Simulation summary

Ge₂SeS (Pmc2₁), (001) plane strained biaxially by +1.2% by rev-vdW-DF2 -> energy relative to the unstrained cell 1.820 meV/atom, mean in-plane stress, positive in tension 1.115 GPa
Sb₂SSeI₂, two-dimensional (2D) nanosheet, strained -1.5% along both in-plane axes by PBE+D3(BJ) -> energy relative to the unstrained cell 1.365 meV/atom, mean in-plane stress, positive in tension -0.474 N/m
SnPtS4 (P2/m), +2% biaxial strain in the (100) plane, other dimensions held by PBE+D3(BJ) -> energy relative to the unstrained cell 9.843 meV/atom, mean in-plane stress, positive in tension 3.869 GPa
B₄N₃P (Cm), strained +1.2% in shear between [010] and [100] by MACE-MPA-0 (machine-learned potential) -> energy relative to the unstrained cell 0.431 meV/atom, shear stress 1.536 GPa